Computed values

| compound | space group | case | functional | remark | result |
|---|---|---|---|---|---|
| MgCu2SnSe4 | I-4 | S substituting for Se, 1 in 16 | N12 | - | calculated gap between the highest occupied and lowest unoccupied levels 0.131 eV |
| Sn3Ge9Si2 | No. 1 | neutral vacancy on the silicon sublattice (V(Si)) (site 2 of 2), 28-site supercell | r2SCAN | - | calculated gap between the highest occupied and lowest unoccupied levels 0.000 eV |
| MgHg2Te3 | P3m1 | neutral Mg vacancy (site 1 of 2), 48-atom cell | B3LYP | - | calculated gap between the highest occupied and lowest unoccupied levels 0.000 eV |
| In2Ga3Sb5 | F222 | Hg substituting for Ga (site 2 of 2), 1 in 9 | TM | - | calculated gap between the highest occupied and lowest unoccupied levels 0.000 eV |
| Mg2AgO6I | No. 146 | - | HSE06 | - | calculated gap between the highest occupied and lowest unoccupied levels 2.325 eV |
| CaSb7Te6 | R3m | far pair | HSE06 | - | calculated gap between the highest occupied and lowest unoccupied levels 0.025 eV |
| La3InO6 | No. 36 | phosphorus-for-oxygen substitution (P(O)) (site 4 of 4), on 1 of 24 sublattice sites | r2SCAN | - | calculated gap between the highest occupied and lowest unoccupied levels 1.020 eV |
| In3GaP3As | No. 156 | neutral vacancy on the phosphorus sublattice (V(P)) (next to 4 In), 32-site supercell | HSEsol | - | calculated gap between the highest occupied and lowest unoccupied levels 0.000 eV |
| Ga5Al2P3Sb4 | No. 8 | germanium-for-gallium substitution (Ge(Ga)) (site 3 of 5), on 1 of 15 sublattice sites | HSEsol | - | calculated gap between the highest occupied and lowest unoccupied levels 0.000 eV |
| Cu3VSe2Te2 | No. 35 | neutral antisite copper on the tellurium sublattice (Cu(Te)), 32-site supercell | HSE06 | - | calculated gap between the highest occupied and lowest unoccupied levels 1.092 eV; M_tot per cell 1 μ_B; highest spin magnetic moment among all atomic sites 1.240 μ_B |
| beta-InSe | P63/mmc | Co substituting for Se, 25% Co | r2SCAN+rVV10 | - | calculated gap between the highest occupied and lowest unoccupied levels 0.000 eV |
| LiHSe | No. 9 | arsenic-for-selenium substitution (As(Se)), on 1 of 24 sublattice sites | r2SCAN | - | calculated gap between the highest occupied and lowest unoccupied levels 1.484 eV |
| MnGeO3 | C2/c | Sb substituting for Ge, 1 in 8 | B3LYP | not the ground state | calculated gap between the highest occupied and lowest unoccupied levels 1.771 eV; M_tot per cell 39 μ_B; highest spin magnetic moment among all atomic sites 4.370 μ_B |
| thortveitite-type In2Ge2O7 | C2/m | B substituting for Ge, 1 in 6 | PBEsol | - | calculated gap between the highest occupied and lowest unoccupied levels 0.309 eV |
| wolframite-type NiMoO4 | - | antimony-for-molybdenum substitution (Sb(Mo)), on 1 of 4 sublattice sites | HISS | not the ground state | calculated gap between the highest occupied and lowest unoccupied levels 1.911 eV; M_tot per cell 7 μ_B; highest spin magnetic moment among all atomic sites 1.763 μ_B |
| Ta3Al2C | P4132 | O substituting for C, 1 in 4 | HSE06 | - | calculated gap between the highest occupied and lowest unoccupied levels 0.000 eV |
| MgNiO2 | No. 47 | fluorine-for-oxygen substitution (F(O)) (next to 4 Mg and 2 Ni), on 1 of 24 sublattice sites | HSE06 | - | calculated gap between the highest occupied and lowest unoccupied levels 0.704 eV; M_tot per cell 1 μ_B; highest spin magnetic moment among all atomic sites 1.691 μ_B |
| Li2FeBr4 | Cmmm | neutral Br vacancy (4-fold site), 28-atom cell | HISS | - | calculated gap between the highest occupied and lowest unoccupied levels 0.128 eV; M_tot per cell 15 μ_B; highest spin magnetic moment among all atomic sites 3.640 μ_B |
| VCo3Se4 | P-43m | As substituting for Se, 25% As | r2SCAN | - | calculated gap between the highest occupied and lowest unoccupied levels 0.000 eV |
| Fr2VOF5 | No. 107 | nitrogen-for-oxygen substitution (N(O)), on 1 of 4 sublattice sites | HSE06 | - | calculated gap between the highest occupied and lowest unoccupied levels 1.986 eV; M_tot per cell 1 μ_B; highest spin magnetic moment among all atomic sites 0.917 μ_B |
| rock-salt SnSe | Fm-3m | Y substituting for Sn, 1 in 16 | HSE06 | - | calculated gap between the highest occupied and lowest unoccupied levels 0.000 eV |
| InAlAsSb | No. 8 | neutral antisite arsenic on the indium sublattice (As(In)) (next to 4 Sb), 32-site supercell | PBEsol | - | calculated gap between the highest occupied and lowest unoccupied levels 0.000 eV |
| Ga7AlP2Sb6 | No. 8 | tin-for-gallium substitution (Sn(Ga)) (site 4 of 7), on 1 of 21 sublattice sites | HSE06 | - | calculated gap between the highest occupied and lowest unoccupied levels 0.000 eV |
| Ta3Nb5P8 | No. 38 | neutral vacancy on the tantalum sublattice (V(Ta)) (site 1 of 2), 32-site supercell | PBEsol | - | calculated gap between the highest occupied and lowest unoccupied levels 0.000 eV |
| In2Ga2P3As | No. 160 | neutral interstitial hydrogen (H(i)), 48-site supercell | r2SCAN+rVV10 | - | calculated gap between the highest occupied and lowest unoccupied levels 0.000 eV |
| monoclinic Ag2CO3 | - | nickel-for-silver substitution (Ni(Ag)), on 1 of 12 sublattice sites | DD-RSH-CAM | - | calculated gap between the highest occupied and lowest unoccupied levels 1.190 eV; M_tot per cell 1 μ_B; highest spin magnetic moment among all atomic sites 1.634 μ_B |
| BaLaNiRuO6 | No. 82 | gallium-for-ruthenium substitution (Ga(Ru)), on 1 of 4 sublattice sites | HSE06 | - | calculated gap between the highest occupied and lowest unoccupied levels 1.039 eV; M_tot per cell 15 μ_B; highest spin magnetic moment among all atomic sites 1.838 μ_B |
| InGa7As2Sb6 | No. 1 | neutral vacancy on the antimony sublattice (V(Sb)) (site 1 of 6), 32-site supercell | PBEsol | - | calculated gap between the highest occupied and lowest unoccupied levels 0.000 eV |
| GaAl3PAs3 | Pmm2 | neutral P-on-Ga antisite, 32-atom cell | DSH | - | calculated gap between the highest occupied and lowest unoccupied levels 0.708 eV |
| Al6Ge5 | R-3c | Ru substituting for Al, 1 in 24 | HSE06 | - | calculated gap between the highest occupied and lowest unoccupied levels 0.000 eV |
| triclinic CuWO4 | - | bismuth-for-copper substitution (Bi(Cu)), on 1 of 4 sublattice sites | PBE0 | not the ground state | calculated gap between the highest occupied and lowest unoccupied levels 1.706 eV; M_tot per cell 2 μ_B; highest spin magnetic moment among all atomic sites 0.786 μ_B |
| B2 ScIr | - | neutral antisite scandium on the iridium sublattice (Sc(Ir)), 32-site supercell | LDA | - | calculated gap between the highest occupied and lowest unoccupied levels 0.000 eV |